diamond cubic elemental silicon, nearest-neighbor Bi_Si–Si_i pair, spin magnetic moments of 0 and 1 μB in charge states +3 and +2, respectively by HISS (remark: one charge is never the lowest (negative U); the pair isn't bound at some charges; this method missed its lab check) → triple donor level (3+/2+) above Ev 0.45 eV, triple donor level (3+/2+) below Ec 0.96 eV
PtSSe/PtSe2 van der Waals bilayer midway between AbC AcB and AbC BaC stacking, upper PtSSe layer with S facing PtSe2, Se facing vacuum and Pt in between, site order bottom to top, uppercase = anion, coherently strained layers by r2SCAN+rVV10 (remark: not checked against measurements) → E_tot − E_tot(AbC AcB stacking) 20.63 meV per unit cell, interlayer spacing d (between the facing atomic planes) 3.037 Å, electrostatic potential of the top vacuum region relative to the bottom one 539.8 mV
polar orthorhombic (Pca21) ZrO2 with La on 9.38% of the cation sites and V on 9.38% of the cation sites, stress-free, one quasi-random Zr26La3V3O64 cell, single domain, axis 1 the long one and 3 along the polarization as counted from fluorite by DFT (LDA) (remark: not checked against measurements) → elastic stiffness C11 233 GPa, elastic stiffness C22 308 GPa, elastic stiffness C33 334 GPa, elastic stiffness C23 119 GPa, elastic stiffness C13 88 GPa, elastic stiffness C12 91 GPa
ferroelectric LiNbO3 [R3c], Cl on O's site by DD-RSH-CAM (remark: this method missed its lab check) → donor level (+/0) below Ec 1.03 eV